| Compound | Space group | System | Method | Lowest ω<sub>opt</sub>(Γ) (< 0 if imaginary) [1/cm] |
|---|---|---|---|---|
| SnZnSe2 | R3m | at 1 GPa | r2SCAN+rVV10 | 38.26 |
| orthorhombic Nb<sub>2</sub>Ni<sub>3</sub> | Immm, #71 | cell parameters taken from Nb<sub>2</sub>Pt<sub>3</sub> | MACE-MPA-0 (machine-learned potential) | -36.53 |
| tetragonal tantalum tetratelluride | P4/mcc, #124 | uniaxial strain ∥ [001]: +1.6% | DFT (PBEsol) | 28.24 |
| tetragonal ZrTiAg | I4mm, #107 | uniaxial strain ∥ [100]: +1% | EAM (force field) | 113.2 |